Within DFT (r2SCAN), ScNbPS₂ (R3m) ((0001) in-plane biaxial strain of -1.5%, no out-of-plane cell relaxation) is found to have a density of states N(E) averaged over approximately EF ± 0.2 eV of 0.405 states/eV per atom.

Within optB88-vdW, CdPbPCl (P3m1) is found to have a density of states N(E) averaged over approximately EF ± 0.2 eV of 0.251 states/eV per atom.